First-principles data

crystal; system; method; remark; change in the ferromagnetic slab's spin moment on coating [μB per molecule]
pristine (0001) facet of Co; ordered monolayer of the sulfonic acid C6H6O3S (R-SO3H → RSO3* + ½ H2, R = phenyl), molecular coverage 3.17 nm⁻², 1 per periodic cell; BEEF-vdW on rev-vdW-DF2 geometries; "not checked against measurements; uncertain by about 0.2 μB"; 0.1